Calculated properties

| compound | symmetry | system | theory | remark | energy of substitution [eV] |
|---|---|---|---|---|---|
| D019 Ir3W | - | Co at the Ir position, 1-in-18 replacement | r²SCAN+rVV10 | - | 0.70 |
| beta-arsenic telluride | - | Si at the As position, 1-in-14 replacement | r²SCAN+D3(BJ) | - | 0.31 |
| SbAs3Te6 | P21/m | S substituting for Sb, 1 in 4 | r²SCAN+D3(BJ) | - | 1.30 |
| tetragonal La4Sb2Sn | I-42d | Ga at the Sn position, 1-in-4 replacement | DFT (PBEsol) | - | 0.85 |
| Mg4AlSn | P4/mmm | Zn substituting for Al, 1 in 4 | PET-OMat-S (machine-learned potential) | - | -0.21 |
| tetragonal Al2CoIr2Ti2V | P-4m2 | Zn at the Al position, 1-in-8 replacement | r2SCAN meta-GGA | - | 1.19 |
| hexagonal Sc5Si3 | P6_3/mcm | Sn at the Sc position (15-fold site), 1-in-20 replacement | HSE06 hybrid DFT | doubtful: it includes the strain energy of another functional's geometry | 1.72 |
| tetragonal AlCo4Fe3 | P4/mmm | Ru at the Co position, 1-in-16 replacement | DFT (PBEsol) | - | 0.49 |